A Zn_{Al} center (site 2 of 2) in rhombohedral InAlO3 (space group #146) (site fraction 1/8) was studied in PBEsol+U, where its cell spin magnetic moment equals 0.999 Bohr magnetons and its largest atomic spin magnetic moment equals 0.115 Bohr magnetons.
Sb substituting for Cd (site 4 of 4) in Cd4Zn3Te7 (space group Imm2) (1 in 8) was studied in DFT-LDA (remark: doubtful: the moment doesn't fit the electron count, so bands are partly filled on this k-mesh), where its cell spin magnetic moment equals 0.869 Bohr magnetons and its largest atomic spin magnetic moment equals 0.553 Bohr magnetons.
Within DFT (PBEsol), Cd substituting for V (site 1 of 2) in MnV2ZrO6 (space group R3) (1 in 8) is found to have a cell spin magnetic moment of 7 Bohr magnetons and a largest atomic spin magnetic moment of 4.048 Bohr magnetons.
Within DFT (r2SCAN), a Mg_{Si} center in tetragonal Ba3SiO5 (space group #140) (site fraction 1/4) is found to have a cell spin magnetic moment of 2 Bohr magnetons and a largest atomic spin magnetic moment of 0.274 Bohr magnetons.
An As_{O} center in tetragonal ZrSiO4 (space group #141) (site fraction 1/32) was studied in AM05, where its cell spin magnetic moment equals 1 Bohr magnetons and its largest atomic spin magnetic moment equals 0.366 Bohr magnetons.
A Ge_{P} center (site 1 of 2) in monoclinic NaP2SbS6 (space group #4) (site fraction 1/8) was studied in DFT (PBEsol) (remark: doubtful: the moment doesn't fit the electron count, so bands are partly filled on this k-mesh), where its cell spin magnetic moment equals 0.501 Bohr magnetons and its largest atomic spin magnetic moment equals 0.052 Bohr magnetons.
A neutral v_{Cu} center in orthorhombic Cs2AgCuO4 (space group #38) (32-atom host supercell) was studied in LDA+U, where its cell spin magnetic moment equals 3 Bohr magnetons and its largest atomic spin magnetic moment equals 0.673 Bohr magnetons.
Within r²SCAN+D3(BJ)-ATM, a neutral F vacancy in CsClF2 (space group C2/m) (32-atom cell) is found to have a cell spin magnetic moment of 1 Bohr magnetons and a largest atomic spin magnetic moment of 0.466 Bohr magnetons.
As substituting for Cu in Cu2O (space group Pn-3m) (1 in 16) was studied in SCAN+rVV10 (remark: doubtful: the moment doesn't fit the electron count, so bands are partly filled on this k-mesh), where its cell spin magnetic moment equals 1.852 Bohr magnetons and its largest atomic spin magnetic moment equals 0.388 Bohr magnetons.
Within hybrid DFT (HSE06), a neutral Si_{Co} center in tetragonal Co4NiSi5 (space group #83) (30-atom host supercell) (remark: doubtful) is found to have a cell spin magnetic moment of 5.336 Bohr magnetons.
A neutral v_{Sc} center (site 1 of 4) in monoclinic Y3Sc4InN8 (space group #8) (32-atom host supercell) was studied in DFT (r2SCAN) (remark: doubtful: the moment doesn't fit the electron count, so bands are partly filled on this k-mesh), where its cell spin magnetic moment equals 1.452 Bohr magnetons and its largest atomic spin magnetic moment equals 0.320 Bohr magnetons.
Re substituting for V in Zn3V2O8 (space group Cmce) (1 in 4) was studied in DFT (r2SCAN), where its cell spin magnetic moment equals 2 Bohr magnetons.
Within HSE06+D3(BJ), Te substituting for I in ZrI3 (space group P63/mcm) (16.7% Te) (remark: doubtful: a missing or small moment may come from starting with too little spin, or none) is found to have a cell spin magnetic moment of 0.000 Bohr magnetons and a largest atomic spin magnetic moment of 0.000 Bohr magnetons.
A Cd_{Al} center in rhombohedral LuAlB2O6 (space group #148) (site fraction 1/4) was studied in DFT (r2SCAN), where its cell spin magnetic moment equals 1 Bohr magnetons and its largest atomic spin magnetic moment equals 0.094 Bohr magnetons.
Within MS1, a neutral Cr vacancy in CrI3 (space group P-31m) (24-atom cell) is found to have a cell spin magnetic moment of 12 Bohr magnetons and a largest atomic spin magnetic moment of 3.041 Bohr magnetons.
In substituting for Mn in TlCuMnSe2 (space group I-4m2) (1 in 5) was studied in DFT (PBEsol) (remark: not the ground state), where its cell spin magnetic moment equals 19 Bohr magnetons and its largest atomic spin magnetic moment equals 3.958 Bohr magnetons.